Simulation summary

[GGA-PBEsol] MoP (P3m1), As substituting for Mo, 1 in 18: density of states within about 0.4 eV of the Fermi level = 0.407 states/eV per atom
[HSE] Pd-Au-In compound PdAuIn2, thin film exposing the (110) face, about 12 Å thick: work function = 4.45 eV